Relaxed structures from a DFT study of an N vacancy near the interface of HfO2 on GaN(0001)

They can include metastable forms and reference structures, such as a clean host or a free molecule. Learned potentials proposed many of the starting structures, and made any amorphous part.

A periodic cell (Ga150H8Hf72N149O146, charge -3), relaxed in HSE06:
525
Lattice="11.037 11.47 0 -11.92 11.47 0 0.3635 -0.1144 23.3649" pbc="T T T"
N -2.533 2.583 0.073
N 2.575 3.964 0.103
N -0.502 4.713 0.143
N -6.576 6.373 0.11
N 4.899 6.378 0.115
N 1.837 7.019 0.127
N -1.231 7.872 0.098
N -10.478 10.242 0.128
N 0.994 10.251 0.116
N -5.195 11.887 0.088
N 6.279 11.882 0.094
N -2.968 14.067 0.094
N -6.134 14.836 0.085
N 5.344 14.826 0.079
N 2.132 15.443 0.117
N 1.404 18.49 0.149
N -1.664 19.335 0.107
N 0.572 1.568 0.183
N -4.479 8.631 0.213
N 7 8.628 0.218
N -7.305 9.34 0.218
N 4.168 9.34 0.218
N 0.128 13.053 0.198
N -0.942 16.19 0.167
N -3.472 5.628 0.267
N -2.149 10.924 0.332
N 9.331 10.912 0.338
N -3.909 17.103 0.285
N -8.247 12.436 0.363
N 3.224 12.442 0.368
Ga 4.378 4.56 0.715
Ga 0.556 8.424 0.697
Ga -2.661 9.076 0.726
Ga 3.939 16.028 0.715
Ga 0.119 19.89 0.712
Ga -3.101 20.535 0.734
Ga -0.746 2.894 0.803
Ga 1.265 5.251 0.783
Ga -1.645 6.103 0.812
Ga -5.638 10.072 0.849
Ga -8.676 10.586 0.773
Ga 2.796 10.589 0.769
Ga -3.435 12.311 0.799
Ga 8.043 12.3 0.791
Ga -1.188 14.376 0.831
Ga 7.111 15.247 0.773
Ga -4.371 15.252 0.79
Ga 0.826 16.727 0.804
Ga -2.085 17.575 0.841
Ga -4.846 6.853 0.943
Ga 3.554 7.597 0.884
Ga 5.84 10.07 0.854
Ga -6.525 13.088 0.876
Ga 4.95 13.082 0.879
Ga -9.671 13.659 0.885
Ga 1.805 13.667 0.9
Ga 3.129 19.073 0.885
Ga -0.337 11.378 0.993
Ga -5.291 18.323 0.956
Ga -0.776 22.84 0.993
N -3.907 3.806 2.744
N 4.445 4.569 2.708
N 1.354 5.305 2.739
N 0.511 8.387 2.69
N -2.6 9.134 2.72
N 4.001 16.037 2.716
N 0.069 19.852 2.715
N -3.043 20.592 2.733
N -0.806 2.984 2.768
N -1.709 6.097 2.758
N -4.817 6.852 2.845
N 3.575 7.611 2.804
N -5.652 9.973 2.803
N 5.821 9.964 2.803
N -8.748 10.659 2.765
N 2.728 10.659 2.756
N -3.453 12.229 2.763
N 8.022 12.217 2.753
N -6.543 13.007 2.808
N 4.933 13.001 2.808
N -9.652 13.714 2.816
N 1.824 13.721 2.835
N -1.246 14.467 2.8
N -4.349 15.28 2.765
N 0.913 16.781 2.768
N -2.149 17.563 2.794
N 3.136 19.084 2.816
N -0.378 11.409 2.886
N -5.262 18.317 2.857
N -0.819 22.871 2.886
Ga -2.581 2.524 3.401
Ga 2.697 4.047 3.385
Ga -0.404 4.79 3.382
Ga -3.461 5.58 3.42
Ga 4.876 6.326 3.438
Ga 1.792 7.094 3.385
Ga -1.256 7.888 3.37
Ga -4.346 8.661 3.415
Ga 7.123 8.654 3.426
Ga -7.42 9.412 3.409
Ga 4.048 9.404 3.411
Ga 0.98 10.13 3.425
Ga -2.17 10.905 3.422
Ga 9.305 10.901 3.416
Ga -5.211 11.741 3.439
Ga 6.265 11.731 3.434
Ga -8.314 12.445 3.415
Ga 3.163 12.438 3.414
Ga -3.023 14.002 3.425
Ga -6.131 14.804 3.406
Ga 5.354 14.797 3.394
Ga 2.254 15.522 3.406
Ga -0.839 16.265 3.422
Ga -3.91 17.052 3.448
Ga 4.446 17.797 3.428
Ga 1.356 18.567 3.403
Ga -1.699 19.356 3.395
Ga 0.54 21.6 3.43
Ga 0.505 1.739 3.455
Ga 0.06 13.209 3.472
N 2.709 4.046 5.325
N -0.416 4.8 5.325
N 1.802 7.095 5.326
N -1.268 7.88 5.325
N 5.356 14.773 5.346
N 0.499 1.747 5.388
N -3.479 5.585 5.363
N 4.891 6.346 5.376
N -4.346 8.645 5.368
N 7.12 8.635 5.378
N -7.432 9.399 5.365
N 4.034 9.39 5.359
N 0.953 10.151 5.365
N -2.155 10.92 5.372
N 9.318 10.912 5.366
N -5.222 11.71 5.379
N 6.25 11.696 5.371
N -8.322 12.455 5.364
N 3.154 12.451 5.36
N 0.05 13.223 5.409
N -3.03 13.996 5.388
N 8.442 13.981 5.355
N -6.129 14.782 5.359
N 2.258 15.529 5.365
N -0.837 16.282 5.385
N -3.924 17.058 5.398
N 4.463 17.819 5.372
N 1.367 18.575 5.367
N -1.71 19.345 5.363
N 0.511 21.616 5.381
Ga 2.27 2.276 5.993
Ga -0.829 3.028 6.006
Ga 4.448 4.573 6.016
Ga 1.36 5.306 5.961
Ga -1.703 6.103 5.989
Ga -4.801 6.866 6.005
Ga 6.645 6.861 6.036
Ga 3.548 7.612 6.029
Ga 0.495 8.362 6.011
Ga -2.576 9.136 6.032
Ga 8.88 9.139 6.031
Ga -5.668 9.917 6.006
Ga 5.789 9.906 6.01
Ga -8.759 10.672 6.002
Ga 2.714 10.659 6.008
Ga -0.379 11.418 6.011
Ga 11.09 11.428 5.994
Ga -3.457 12.2 6.025
Ga 8.012 12.196 6.013
Ga -6.555 12.986 5.986
Ga 4.923 12.973 5.973
Ga 1.83 13.73 5.989
Ga -1.266 14.503 6.045
Ga -4.366 15.269 6.02
Ga 7.13 15.269 5.99
Ga 4.029 16.037 5.992
Ga 0.928 16.795 6.015
Ga -2.155 17.567 6.025
Ga 3.137 19.093 6.002
Ga 0.046 19.843 6.025
N 2.271 2.27 7.934
N 1.328 5.255 7.859
N -1.723 6.11 7.931
N 0.478 8.378 7.925
N 5.785 9.905 7.948
N -8.767 10.672 7.946
N 2.709 10.674 7.945
N 11.087 11.434 7.94
N -6.545 12.976 7.923
N 4.933 12.964 7.908
N 1.831 13.739 7.93
N 7.135 15.266 7.937
N 4.037 16.043 7.932
N -0.839 3.002 7.953
N 4.444 4.581 7.954
N -4.812 6.877 7.959
N 6.629 6.868 7.994
N 3.527 7.621 7.964
N -2.577 9.145 7.983
N 8.88 9.142 7.985
N -5.674 9.913 7.951
N -0.377 11.44 7.956
N -3.453 12.188 7.972
N 8.012 12.176 7.959
N -1.258 14.511 8.014
N -4.368 15.264 7.971
N 0.925 16.801 7.981
N -2.167 17.563 7.986
N 3.129 19.096 7.961
N 0.033 19.843 7.982
Ga -8.316 12.478 8.541
Ga 3.168 12.458 8.541
Ga 5.361 14.743 8.53
Ga 2.278 15.516 8.549
Ga 0.517 1.744 8.575
Ga 2.666 4.083 8.598
Ga -0.417 4.819 8.579
Ga -3.471 5.6 8.577
Ga -4.338 8.661 8.633
Ga 7.101 8.658 8.638
Ga -7.433 9.411 8.593
Ga 4.017 9.384 8.617
Ga 0.94 10.131 8.591
Ga -2.116 10.915 8.644
Ga 9.345 10.919 8.637
Ga -5.235 11.695 8.587
Ga 6.235 11.676 8.584
Ga 0.086 13.202 8.604
Ga -3.044 13.974 8.588
Ga 8.439 13.962 8.573
Ga -6.17 14.771 8.578
Ga -3.956 17.068 8.598
Ga 4.463 17.828 8.591
Ga 1.371 18.588 8.612
Ga 0.492 21.647 8.567
Ga 4.821 6.371 8.659
Ga -1.237 7.868 8.664
Ga -0.842 16.312 8.65
Ga -1.739 19.341 8.656
Ga 1.728 7.024 8.755
N 0.546 1.741 10.541
N 2.645 4.133 10.544
N -0.545 4.77 10.514
N -3.519 5.603 10.52
N -7.441 9.426 10.544
N 0.954 10.149 10.515
N -5.228 11.692 10.529
N 6.266 11.694 10.522
N -8.301 12.496 10.458
N 3.199 12.5 10.461
N 8.422 13.927 10.541
N 5.369 14.738 10.452
N -6.193 14.78 10.505
N 2.315 15.52 10.483
N -3.991 17.07 10.542
N 0.491 21.657 10.5
N 4.761 6.429 10.628
N -1.183 7.867 10.611
N -4.331 8.686 10.582
N 7.114 8.685 10.585
N 4.085 9.502 10.56
N -2.09 10.936 10.605
N 9.379 10.923 10.601
N 0.12 13.222 10.573
N -3.046 13.96 10.551
N 4.434 17.839 10.554
N 1.353 18.59 10.594
N -1.741 19.332 10.617
N -0.835 16.327 10.662
Ga -0.825 3.002 11.033
Ga -4.425 15.255 11.036
Ga 7.114 15.265 11.032
Ga 2.333 2.326 11.098
Ga 1.226 5.584 11.07
Ga -4.802 6.907 11.127
Ga 6.577 6.917 11.131
Ga -8.775 10.732 11.072
Ga 2.702 10.727 11.079
Ga 1.922 13.743 11.118
Ga -1.254 14.485 11.07
Ga 4.087 16.01 11.111
Ga 1.015 16.753 11.139
Ga 0.017 19.915 11.127
Ga 0.78 8.216 11.194
Ga -3.473 12.136 11.154
Ga 8.002 12.137 11.153
Ga -6.55 12.99 11.156
Ga 4.955 12.972 11.152
Ga 3.126 19.137 11.181
Ga 4.385 4.619 11.269
Ga -1.743 6.115 11.269
Ga 3.348 7.818 11.268
Ga -2.507 9.129 11.329
Ga 8.868 9.152 11.336
Ga -5.685 9.946 11.251
Ga 5.793 9.97 11.272
Ga -0.309 11.391 11.26
Ga 11.139 11.45 11.259
Ga -2.267 17.58 11.311
O -0.844 2.783 12.903
H -2.608 9.243 12.883
H 8.875 9.241 12.893
O -8.931 10.936 12.871
O 2.531 11.045 12.879
O -1.288 14.274 12.925
O -4.324 15.14 12.891
O 7.088 15.152 12.905
O 4.385 15.728 12.935
O 1.639 16.755 12.944
O -5.064 6.911 12.973
O 6.461 6.937 12.984
O -6.531 12.725 12.956
O 4.94 12.776 12.956
O -9.399 13.684 12.974
O 2.08 13.877 13.012
O -6.926 15.754 13.043
O 0.184 20.086 13.002
O 2.57 5.217 13.145
O -2.246 6.207 13.052
O 0.628 8.665 13.093
O -5.806 9.921 13.115
O 5.761 9.996 13.141
O -11.565 11.551 13.13
O -0.071 11.566 13.132
O -3.591 12.093 13.082
O 7.914 12.099 13.081
O -2.718 17.67 13.099
O 2.97 19.338 13.072
O 3.459 8.042 13.314
Hf 1.648 6.943 13.724
Hf -3.063 13.94 13.89
Hf 8.416 13.962 13.871
Hf 1.132 18.533 13.89
Hf 0.767 1.976 13.964
Hf 0.297 13.39 13.975
Hf -5.297 16.625 14.042
Hf -4.981 5.125 14.072
Hf -8.006 12.293 14.126
Hf -6.315 8.045 14.173
Hf 5.217 8.093 14.22
Hf 3.5 12.305 14.164
Hf 1.292 10.127 14.326
Hf -10.248 10.216 14.334
Hf 2.94 15.832 14.329
Hf 3.667 4.5 14.604
Hf -4.584 11.087 14.59
Hf 6.931 11.122 14.603
O 4.303 17.518 14.618
O 0.026 5.936 14.664
O 4.896 6.16 14.731
O -0.449 17.468 14.677
O -2.484 4.118 15.023
Hf -1.976 6.191 14.968
O -4.648 9.019 14.977
O 6.887 9.067 15.019
O -2.983 15.6 15.034
Hf -2.439 17.695 15.033
O 1.56 3.383 15.248
O -8.398 10.486 15.195
O 3.139 10.496 15.204
O -10.061 12.264 15.158
O 1.497 12.345 15.188
O 1.068 14.912 15.184
O -0.999 1.87 15.369
O -1.442 13.342 15.363
O 3.578 14.033 15.443
O 2.008 17.398 15.426
O 2.464 5.988 15.505
O 1.465 8.266 15.518
O -6.312 11.836 15.524
O 5.18 11.896 15.547
O -4.154 13.204 15.504
O 7.339 13.21 15.486
O -7.871 13.923 15.505
O 1.037 19.761 15.481
O -3.996 6.312 15.553
O -4.413 17.8 15.612
O -5.953 15.591 15.706
O -0.117 10.216 15.769
O 5.622 15.588 15.766
O -0.577 21.629 15.817
O -2.92 10.751 15.86
O 8.589 10.775 15.895
O -7.172 8.402 16.104
O -1.762 7.958 16.192
O 4.356 8.466 16.196
O -2.192 19.436 16.246
Hf 0.764 4.97 16.309
Hf 0.287 16.427 16.322
Hf -3.609 8.879 16.644
Hf -5.909 13.704 16.649
Hf 7.888 8.917 16.695
Hf -1.185 11.669 16.667
Hf 10.325 11.687 16.661
Hf 5.616 13.728 16.676
O -1.495 5.256 16.842
O -1.919 16.741 16.839
Hf -2.065 3.161 16.868
Hf -7.258 10.415 16.852
Hf 4.259 10.466 16.874
Hf -2.554 14.63 16.877
Hf 2.999 7.253 16.986
Hf -9.375 13.694 17.024
Hf 2.106 13.684 16.999
Hf 2.568 18.618 16.995
Hf 0.034 8.607 17.088
O -5.22 10.157 17.151
O 6.289 10.202 17.189
Hf -0.411 20.078 17.19
O 2.497 4.324 17.338
O 4.661 5.887 17.314
O 4.241 17.354 17.314
Hf -4.752 5.479 17.398
O 2.01 15.815 17.352
Hf -5.242 16.975 17.392
O 0.411 12.717 17.548
O -4.394 14.972 17.524
O 0.303 18.074 17.501
O 0.878 1.22 17.569
O -0.058 3.64 17.616
O 0.656 6.588 17.564
O 7.134 14.927 17.564
O -0.539 15.118 17.629
O -8.35 11.992 17.727
O 3.103 12.01 17.734
O -4.519 7.514 17.885
O 6.936 7.534 17.911
O 2.02 8.925 17.909
O 1.636 20.374 17.872
O -2.107 12.944 18.022
O 9.404 12.936 18.034
O -7.456 14.318 18.115
O 4.007 14.312 18.093
O -0.835 10.213 18.159
O -1.271 21.688 18.2
O -5.793 12.391 18.315
O 5.662 12.39 18.337
O -3.256 9.594 18.667
O 8.222 9.593 18.712
Hf 3.844 4.773 18.789
Hf -1.064 5.639 18.828
O -3.052 5.788 18.814
O -7.036 9.847 18.849
Hf 3.412 16.213 18.782
O -3.483 17.287 18.811
O 4.428 9.877 18.871
Hf -1.521 17.098 18.85
O 3.08 6.751 19.067
O 2.637 18.191 19.068
O -1.446 19.124 19.133
Hf 0.072 2.282 19.186
O -1.165 7.654 19.168
Hf -5.079 10.575 19.161
Hf 6.397 10.585 19.202
Hf -0.376 13.757 19.188
O 5.45 16.329 19.234
O -6.033 16.354 19.245
O 2.163 2.75 19.331
O 1.697 14.249 19.347
O -1.373 3.746 19.64
Hf -7.547 12.666 19.584
Hf 3.919 12.652 19.607
Hf -3.5 7.603 19.686
Hf -8.596 8.926 19.719
Hf 2.86 8.948 19.73
O -1.831 15.211 19.658
Hf -3.995 19.069 19.724
Hf -1.808 10.49 19.934
Hf 9.672 10.499 19.96
O -0.044 0.577 20.312
O -0.497 12.049 20.293
O -5.012 8.921 20.424
O -9.136 10.677 20.396
O 2.349 10.713 20.404
O -3.535 11.66 20.428
O 6.448 8.922 20.455
O 7.937 11.666 20.451
O 1.38 5.116 20.738
O -6.176 11.56 20.724
O -6.332 13.998 20.684
O 5.136 14.001 20.686
O 1.339 7.895 20.841
O 5.296 11.568 20.753
O 0.911 16.612 20.809
O 3.474 16.187 20.942
O 0.933 19.374 20.862
O 3.925 4.723 20.953
O -2.442 8.79 21.031
O -2.859 20.218 21.003
O -1.39 5.904 21.09
O -7.45 7.921 21.129
O 4.003 7.934 21.141
Hf -5.748 15.9 21.143
Hf 5.736 15.907 21.135
O -1.85 17.382 21.076
O -4.553 6.473 21.172
O -0.302 9.884 21.238
O -5.011 17.941 21.189
O 0.222 2.858 21.292
Hf -0.652 7.85 21.301
O -8.943 12.947 21.32
O 2.525 12.964 21.333
O -0.236 14.322 21.302
O -3.968 14.905 21.287
O 7.508 14.91 21.277
Hf -1.06 19.307 21.298
O -0.754 21.348 21.266
Hf 2.168 3.345 21.409
Hf 2.633 6.451 21.412
Hf 1.707 14.825 21.424
Hf 2.213 17.917 21.439
Hf -4.803 12.823 21.501
Hf 6.671 12.843 21.52
Hf -10.463 11.42 21.623
Hf 1.001 11.434 21.623
Hf -1.46 3.941 21.663
Hf -1.909 15.411 21.683
Hf -5.66 8.025 22.043
Hf 5.783 8.023 22.075
H -3.214 5.748 22.642
H -1.687 10.808 22.688
H 9.806 10.788 22.695
H -7.93 12.422 22.71
H 3.536 12.436 22.716
H -3.647 17.226 22.66
